Calculated properties

At the PBEsol level, Ni3Fe2Mn in Amm2 shows a lowest optical phonon at the zone centre (negative if imaginary) of 166.3 cm⁻¹.